At the HISS level, InGa2AlAs4 (R3m) (on the lattice of InGa2AlP4) shows a calculated band gap of 1.8 eV.